DFT results

Task: estimate the r2SCAN+rVV10 result for trigonal K2Ga4O7 (P-31m).
Answer: volume 12 Å³ per atom

Q: What does DFT (r2SCAN) give for Mg4TeSe3 (R3m)?
A: The volume is 28 Å³ per atom.

Q: What does r2SCAN+rVV10 give for orthorhombic Rb2AuSb (Cmcm)?
A: The volume is 37 Å³ per atom.

Task: estimate the r2SCAN+U result for monoclinic Cu15Mg8MnO32 (C2/m).
Answer: volume 11 Å³ per atom